First-principles data

Mn₂B(010) [Fddd], 3.5 Å film by PET-OMat-S (machine-learned potential) → surface energy 2.99 J/m²